Computed values

HfO4Zr (space group Pc, #7), nitrogen–lanthanum defect pair (N_{O}–La_{Hf}), polar orthorhombic phase, alternating Hf/Zr (001) layers, charge state +2, O site coordinated by 2 Hf (2.12–2.24 Å) and 2 Zr (2.15–2.26 Å)
functional: DFT-r2SCAN
remark: such values missed their lab check
O 1s BE shift vs. the defect-free crystal in the initial-state approximation (single atom 3.0 Å from the defect centre, 3rd highest in value of 3 environments at this distance): 0.03 eV
initial-state ΔE_B(O 1s) w.r.t. perfect crystal (one atom at r = 3.0 Å from defect center, 2nd highest value of 3 site types at this r): 0.44 eV
oxygen 1s initial-state core-level shift (CLS) in binding energy with respect to the pristine crystal, for the one atom with the highest value among 3 inequivalent types 3.0 Å from the center of the defect: 0.57 eV
O 1s E_B(defective) − E_B(pristine) in the initial-state picture for an atom 3.4 Å from the defect centre: -0.02 eV
O 1s E_B(defective) − E_B(pristine) in the initial-state picture for an atom 3.5 Å from the defect centre: 0.25 eV
O 1s E_B(defective) − E_B(pristine) in the initial-state picture for an atom 3.8 Å from the defect centre: 0.10 eV

monoclinic Ga2O3, sulfur substitutional on oxygen, +4 charge state, on the oxygen site with 3 gallium neighbors between 1.84 and 1.94 Å
functional: DFT-r2SCAN
remark: such values missed their lab check; metastable, as the same atoms form a lower defect
O 1s E_B(defective) − E_B(pristine) in the initial-state picture for an atom 3.1 Å from the defect centre: 1.87 eV
O 1s E_B(defective) − E_B(pristine) in the initial-state picture for an atom 3.2 Å from the defect centre: 1.50 eV
O 1s E_B(defective) − E_B(pristine) in the initial-state picture for an atom 3.4 Å from the defect centre: 1.45 eV
O 1s E_B(defective) − E_B(pristine) in the initial-state picture for an atom 3.6 Å from the defect centre: 1.18 eV
O 1s E_B(defective) − E_B(pristine) in the initial-state picture for an atom 3.9 Å from the defect centre: 1.80 eV

zircon-type HfO4Si, phosphorus substitutional on silicon, in the q = -1 charge state
functional: DFT-r2SCAN
remark: such values missed their lab check
initial-state O 1s core-level binding energy shift relative to the pristine crystal, averaged over 2 atoms at 3.5 Å from the defect center (lower value of 2 inequivalent site types at that distance): -0.36 eV
O 1s BE(defective) − BE(pristine), initial state only, single atom, higher-valued of 2 kinds of site at 3.5 Å from the defect centre: -0.15 eV
O 1s E_B(defective) − E_B(pristine) in the initial-state picture for an atom 4.5 Å from the defect centre: -0.74 eV
O 1s E_B(defective) − E_B(pristine) in the initial-state picture for an atom 4.6 Å from the defect centre: -0.52 eV
O 1s E_B(defective) − E_B(pristine) in the initial-state picture for an atom 6.0 Å from the defect centre: -0.57 eV

OZn, copper–aluminum defect pair (Cu_{Zn}–Al_{Zn}), in the q = 0 charge state
functional: DFT-r2SCAN
remark: such values missed their lab check
O 1s E_B(defective) − E_B(pristine) in the initial-state picture for an atom 1.2 Å from the defect centre: -0.35 eV
O 1s E_B(defective) − E_B(pristine) in the initial-state picture for an atom 2.4 Å from the defect centre: -0.16 eV
initial-state O 1s BE shift vs. pristine bulk (one atom at 2.5 Å from the defect center, lower-valued of 2 distinct environments there): -0.49 eV
O 1s BE(defective) − BE(pristine), initial state only, single atom, higher-valued of 2 kinds of site at 2.5 Å from the defect centre: 0.37 eV
O 1s E_B(defective) − E_B(pristine) in the initial-state picture for an atom 2.6 Å from the defect centre: 0.33 eV
initial-state O 1s BE shift vs. pristine bulk (one atom at 3.4 Å from the defect center, lower-valued of 2 distinct environments there): -0.19 eV

sapphire (Al2O3), yttrium–fluorine defect pair (Y_{Al}–F_{O}), in the q = -1 charge state
functional: DFT-r2SCAN
remark: such values missed their lab check
O 1s E_B(defective) − E_B(pristine) in the initial-state picture for an atom 2.3 Å from the defect centre: -0.94 eV
O 1s E_B(defective) − E_B(pristine) in the initial-state picture for an atom 2.5 Å from the defect centre: -0.60 eV
O 1s E_B(defective) − E_B(pristine) in the initial-state picture for an atom 2.6 Å from the defect centre: -0.67 eV
O 1s E_B(defective) − E_B(pristine) in the initial-state picture for an atom 2.7 Å from the defect centre: -0.78 eV
O 1s E_B(defective) − E_B(pristine) in the initial-state picture for an atom 2.8 Å from the defect centre: -0.59 eV
O 1s BE shift vs. the defect-free crystal in the initial-state approximation (single atom 3.1 Å from the defect centre, 3rd highest in value of 3 environments at this distance): -0.70 eV

rutile GeO2 (space group P42/mnm, #136), rhodium substitutional on germanium, in the q = -1 charge state
functional: DFT-r2SCAN
remark: such values missed their lab check
initial-state O 1s core-level binding energy shift relative to the pristine crystal, averaged over 4 atoms at 2.0 Å from the defect center (lower value of 2 inequivalent site types at that distance): -0.67 eV
mean O 1s BE shift vs. defect-free bulk in the initial-state approximation (2 atoms 2.0 Å from the defect centre, higher-valued of 2 groups at this distance): -0.46 eV
mean initial-state Ge 2p binding energy shift of 2 atoms at 2.9 Å from the defect centre, relative to the pristine crystal: -0.56 eV
mean initial-state O 1s binding energy shift of 4 atoms at 3.3 Å from the defect centre, relative to the pristine crystal: -0.27 eV
mean initial-state Ge 2p binding energy shift of 3 atoms at 3.4 Å from the defect centre, relative to the pristine crystal: -0.36 eV

hexagonal La2O3 (space group P-3m1), Sr on La's site next to Zr on La's site, charge 0
functional: DFT-r2SCAN
remark: such values missed their lab check
O 1s E_B(defective) − E_B(pristine) in the initial-state picture for an atom 1.3 Å from the defect centre: 0.18 eV
O 1s E_B(defective) − E_B(pristine) in the initial-state picture for an atom 1.7 Å from the defect centre: 0.26 eV
mean initial-state O 1s binding energy shift of 2 atoms at 2.9 Å from the defect centre, relative to the pristine crystal: 0.31 eV
mean initial-state O 1s binding energy shift of 2 atoms at 3.1 Å from the defect centre, relative to the pristine crystal: -0.16 eV
mean initial-state O 1s binding energy shift of 2 atoms at 3.5 Å from the defect centre, relative to the pristine crystal: -0.08 eV
mean initial-state O 1s binding energy shift of 2 atoms at 4.0 Å from the defect centre, relative to the pristine crystal: -0.16 eV

monoclinic HfO2 (space group P21/c, #14), silicon–calcium defect pair (Si_{Hf}–Ca_{Hf}), in the q = -2 charge state
functional: DFT-r2SCAN
remark: such values missed their lab check
O 1s E_B(defective) − E_B(pristine) in the initial-state picture for an atom 4.2 Å from the defect centre: -0.91 eV

m-O2Zr, fluorine–gallium defect pair (F_{i}–Ga_{Zr}), -2 charge state, on the oxygen site with 3 zirconium neighbors between 2.05 and 2.16 Å
functional: DFT-r2SCAN
remark: such values missed their lab check
O 1s E_B(defective) − E_B(pristine) in the initial-state picture for an atom 1.6 Å from the defect centre: -1.08 eV
O 1s E_B(defective) − E_B(pristine) in the initial-state picture for an atom 2.0 Å from the defect centre: -0.23 eV
O 1s E_B(defective) − E_B(pristine) in the initial-state picture for an atom 2.2 Å from the defect centre: -0.11 eV
O 1s E_B(defective) − E_B(pristine) in the initial-state picture for an atom 2.6 Å from the defect centre: -0.42 eV
O 1s E_B(defective) − E_B(pristine) in the initial-state picture for an atom 2.9 Å from the defect centre: -0.65 eV
O 1s E_B(defective) − E_B(pristine) in the initial-state picture for an atom 3.1 Å from the defect centre: -0.53 eV

zircon (O4SiZr), yttrium–phosphorus defect pair (Y_{Zr}–P_{Si}), in the q = 0 charge state
functional: DFT-r2SCAN
remark: such values missed their lab check
mean initial-state O 1s binding energy shift of 2 atoms at 4.6 Å from the defect centre, relative to the pristine crystal: 0.07 eV

rutile O2Ti, magnesium–fluorine defect pair (Mg_{Ti}–F_{O}), in the q = -1 charge state
functional: DFT-r2SCAN
remark: such values missed their lab check
O 1s E_B(defective) − E_B(pristine) in the initial-state picture for an atom 4.2 Å from the defect centre: 0.20 eV
O 1s E_B(defective) − E_B(pristine) in the initial-state picture for an atom 4.7 Å from the defect centre: 0.16 eV

cubic In2O3, nitrogen–hafnium defect pair (N_{O}–Hf_{In}), 0 charge state, on the indium site with 6 oxygen neighbors between 2.13 and 2.23 Å
functional: DFT-r2SCAN
remark: such values missed their lab check
initial-state O 1s BE shift vs. pristine bulk (one atom at 2.3 Å from the defect center, lower-valued of 2 distinct environments there): -0.16 eV
O 1s BE(defective) − BE(pristine), initial state only, single atom, higher-valued of 2 kinds of site at 2.3 Å from the defect centre: -0.10 eV
O 1s E_B(defective) − E_B(pristine) in the initial-state picture for an atom 2.5 Å from the defect centre: 0.06 eV
O 1s E_B(defective) − E_B(pristine) in the initial-state picture for an atom 2.6 Å from the defect centre: 0.05 eV
O 1s E_B(defective) − E_B(pristine) in the initial-state picture for an atom 3.0 Å from the defect centre: 0.06 eV
O 1s E_B(defective) − E_B(pristine) in the initial-state picture for an atom 3.2 Å from the defect centre: -0.19 eV

rhombohedral LaAlO3 (space group R-3c), F on O's site next to N on O's site, charge 0
functional: DFT-r2SCAN
remark: such values missed their lab check
O 1s E_B(defective) − E_B(pristine) in the initial-state picture for an atom 2.3 Å from the defect centre: 0.00 eV
O 1s E_B(defective) − E_B(pristine) in the initial-state picture for an atom 2.9 Å from the defect centre: 0.01 eV
O 1s E_B(defective) − E_B(pristine) in the initial-state picture for an atom 3.0 Å from the defect centre: 0.12 eV
O 1s E_B(defective) − E_B(pristine) in the initial-state picture for an atom 3.4 Å from the defect centre: 0.06 eV
O 1s E_B(defective) − E_B(pristine) in the initial-state picture for an atom 3.7 Å from the defect centre: 0.07 eV
O 1s E_B(defective) − E_B(pristine) in the initial-state picture for an atom 3.9 Å from the defect centre: 0.06 eV

cubic O3Sc2, zirconium–zirconium defect pair (Zr_{Sc}–Zr_{Sc}), -2 charge state, on the scandium site with 6 oxygen neighbors between 2.08 and 2.16 Å
functional: DFT-r2SCAN
remark: such values missed their lab check
O 1s E_B(defective) − E_B(pristine) in the initial-state picture for an atom 3.6 Å from the defect centre: -0.57 eV
O 1s E_B(defective) − E_B(pristine) in the initial-state picture for an atom 3.8 Å from the defect centre: -0.32 eV
O 1s E_B(defective) − E_B(pristine) in the initial-state picture for an atom 4.1 Å from the defect centre: -0.60 eV
O 1s E_B(defective) − E_B(pristine) in the initial-state picture for an atom 5.1 Å from the defect centre: -0.60 eV

cubic Y2O3 (space group Ia-3), F on O's site next to Ge on Y's site, charge +2, on the Y site with 6 O at 2.25 to 2.33 Å
functional: DFT-r2SCAN
remark: such values missed their lab check
O 1s E_B(defective) − E_B(pristine) in the initial-state picture for an atom 3.6 Å from the defect centre: 0.53 eV
O 1s E_B(defective) − E_B(pristine) in the initial-state picture for an atom 4.1 Å from the defect centre: 0.51 eV
O 1s E_B(defective) − E_B(pristine) in the initial-state picture for an atom 4.3 Å from the defect centre: 0.49 eV
O 1s E_B(defective) − E_B(pristine) in the initial-state picture for an atom 4.4 Å from the defect centre: 0.55 eV

alpha-SnO (space group P4/nmm), Y on Sn's site next to interstitial H, charge 0
functional: DFT-r2SCAN
remark: such values missed their lab check
mean initial-state O 1s binding energy shift of 4 atoms at 2.9 Å from the defect centre, relative to the pristine crystal: -0.11 eV
mean initial-state O 1s binding energy shift of 4 atoms at 3.5 Å from the defect centre, relative to the pristine crystal: 0.03 eV